Calculated properties

formula, space group, functional, R at λ = 450 nm [%], R at λ = 550 nm [%], R at λ = 633 nm [%], R at λ = 650 nm [%]
Sc2Ru4Al3, "P-3m1, trigonal", r²SCAN, 46, 48, 56, 57